Computed values

Q: What does GGA-PBEsol give for Hf1 N4 Si2 [I-42d]?
A: The density ρ is 6.652 g cm⁻³, the mean nearest-neighbor separation is 1.792 Å, the a is 7.098 Å, the unit-cell edge length c is 5.762 Å and the mean Hf–neighbor distance (4 nearest neighbors) is 2.118 Å.

Q: What does GFN1-xTB (tight binding) give for a neutral tungsten-on-molybdenum antisite defect (site 3 of 3) in Mo3 S5 Se3 W1 [P3m1] (supercell size: 36 atoms) (remark: doubtful: it relaxed to a cell whose proportions differ from the given one's by over 8%)?
A: The calculated maximum bandgap in the neighbourhood of the Fermi energy is 0.684 eV and the calculated ε(lowest unoccupied) − ε(highest occupied) is 0.684 eV.